Calculated properties

With LAK on r2SCAN geometries, we obtain for an In atom (neighbours O at 2.07, 2.09, 2.12 and 2.26 Å; nearest metal Ga at 2.81 Å; 2.02 Å from the defect) at an O vacancy holding one H (charge 0; as H on metal; the missing O was bonded to 2 In, 1 Ga and 1 Zn; nearest metals Zn at 1.9 Å, Ga at 1.9 Å, In at 2.0 Å, In at 2.4 Å and Zn at 3.2 Å) in non-crystalline InGaZnO₄ formed by cooling at 3 kelvin per picosecond (remark: a learned potential made the glass; it may ionize in a larger cell; this form is never the stable one in HSE06) a site-projected s spin magnetisation (PAW sphere) of 0.049 electrons, a spin-up minus spin-down p occupancy of the atom's PAW sphere of 0.058 electrons and a d spin density integrated over the atom's PAW sphere of 0.013 electrons.